First-principles data

[RPBE//r²SCAN+rVV10] N-covered Al(100) at a coverage of 18.9 N atoms/nm², starting from the clean surface, removal of one surface atom as Al(g), 1.27 nm² surface cell (remark: not checked against measurements; a rebuilt layer, which a real surface needn't reach; an upper bound): removal energy (at the easiest site found, with any ligands taken from the surface) = 3.30 eV
[rev-vdW-DF2//r²SCAN+rVV10] initially bare Pd(100), after adsorbing 19.8 Cl per nm², removal of one surface atom as Pd(g), 1.21 nm² cell (remark: not checked against measurements; a rebuilt layer, which a real surface needn't reach; an upper bound; its electronic state is in doubt; r2SCAN+rVV10's magnetism here may be an artefact): removal energy (at the easiest site found, with any ligands taken from the surface) = 4.37 eV
[r²SCAN+rVV10] Si(111):OH (1 ML OH on the top Si atoms) after substitution of 5.2 OH nm⁻² by F, removal of one surface atom as SiF4(g), 1.15 nm² surface cell (remark: not checked against measurements; an upper bound): removal energy (at the easiest site found, with any ligands taken from the surface) = 4.95 eV
[r²SCAN+rVV10] Ge(110):H (1 ML H on the top Ge atoms) after adsorption of 8.8 O per nm², removal of one surface atom as Ge(g), 1.36 nm² surface cell (remark: not checked against measurements; an upper bound): removal energy (at the easiest site found, with any ligands taken from the surface) = 5.88 eV
[RPBE//r²SCAN+rVV10] amorphous Si2N2O with 1.7 NH2, 3.4 OH and 3.4 NH per nm², after adsorbing 6.8 HCl per nm², removal of one surface atom as SiCl4(g), 1.18 nm² cell (remark: not checked against measurements; a rebuilt layer, which a real surface needn't reach; an upper bound; one patch of a glass that a learned potential made; the starting surface has a lower form): removal energy (at the easiest site found, with any ligands taken from the surface) = 3.18 eV
[RPBE//r²SCAN+rVV10] GaN(0001) (0.75 ML NH₂ and 0.25 ML NH₃ filling the Ga top sites) + 7.6 HCl adsorbed per nm², removal of one surface atom as NH3(g), 1.05 nm² surface cell (remark: not checked against measurements; a rebuilt layer, which a real surface needn't reach; an upper bound; the polar slab has an unscreened field): removal energy (at the easiest site found, with any ligands taken from the surface) = 0.48 eV
[HSE06//r²SCAN+rVV10] 4H-SiC(000-1) terminated by one H per top-layer C atom, after adsorption of 2.0 O nm⁻², removal of one surface atom as Si(g), 0.98 nm² surface cell (remark: not checked against measurements; a rebuilt layer, which a real surface needn't reach; an upper bound; on the hexagonally stacked one of this polytype's two terraces): removal energy (at the easiest site found, with any ligands taken from the surface) = 9.16 eV
[HSE06//r²SCAN+rVV10] initially bare bixbyite Y2O3(111), after replacing 4.6 O per nm² by 2 Br each, removal of one surface atom as YBr3(g), 1.94 nm² cell (remark: not checked against measurements; a rebuilt layer, which a real surface needn't reach; an upper bound): removal energy (at the easiest site found, with any ligands taken from the surface) = 1.70 eV
[r²SCAN+rVV10] F-covered GaAs(110) at a coverage of 17.7 F atoms/nm², starting from the clean surface, removal of one surface atom as AsF3(g), 1.35 nm² surface cell (remark: not checked against measurements; a rebuilt layer, which a real surface needn't reach; an upper bound): removal energy (at the easiest site found, with any ligands taken from the surface) = 1.33 eV
[rev-vdW-DF2//r²SCAN+rVV10] Cl-covered Ir(100) at a coverage of 13.6 Cl atoms/nm², starting from the clean surface, removal of one surface atom as IrCl(g), 1.18 nm² surface cell (remark: not checked against measurements; a rebuilt layer, which a real surface needn't reach; an upper bound): removal energy (at the easiest site found, with any ligands taken from the surface) = 5.81 eV
[rev-vdW-DF2//r²SCAN+rVV10] F-covered HfN(100) at a coverage of 2.5 F atoms/nm², starting from the clean surface, removal of one surface atom as HfF(g), 0.81 nm² surface cell (remark: not checked against measurements; an upper bound): removal energy (at the easiest site found, with any ligands taken from the surface) = 7.72 eV
[HSE06//r²SCAN+rVV10] HF-adsorbed aminated monoclinic HfO₂(001) (7.6 HF/nm² on a surface with 3.8 bridging NH₂/nm² and 3.8 bridging OH/nm²), removal of one surface atom as H2O(g), 1.05 nm² surface cell (remark: not checked against measurements; a rebuilt layer, which a real surface needn't reach; an upper bound; the starting surface has a lower form): removal energy (at the easiest site found, with any ligands taken from the surface) = 1.72 eV
[RPBE//r²SCAN+rVV10] initially bare tetragonal SrTiO3(001), TiO2-ended, after replacing 2.5 O per nm² by 2 Br each, removal of one surface atom as TiBr4(g), 1.21 nm² cell (remark: not checked against measurements; a rebuilt layer, which a real surface needn't reach; an upper bound): removal energy (at the easiest site found, with any ligands taken from the surface) = 2.27 eV
[rev-vdW-DF2//r²SCAN+rVV10] I-covered TiN(100) at a coverage of 11.2 I atoms/nm², starting from the clean surface, removal of one surface atom as TiI4(g), 0.71 nm² surface cell (remark: not checked against measurements; a rebuilt layer, which a real surface needn't reach; an upper bound): removal energy (at the easiest site found, with any ligands taken from the surface) = 0.00 eV
[RPBE//r²SCAN+rVV10] AlN(0001) with three F for every four top Al atoms, after adsorption of 1.0 HF per nm², removal of one surface atom as AlF3(g), 1.00 nm² surface cell (remark: not checked against measurements; a rebuilt layer, which a real surface needn't reach; an upper bound; the polar slab has an unscreened field): removal energy (at the easiest site found, with any ligands taken from the surface) = 4.66 eV
[r²SCAN+rVV10] initially bare Co(0001), after adsorbing 28.5 H per nm², removal of one surface atom as Co(g), 0.63 nm² cell (remark: not checked against measurements; a lower structure may exist; an upper bound): removal energy (at the easiest site found, with any ligands taken from the surface) = 5.37 eV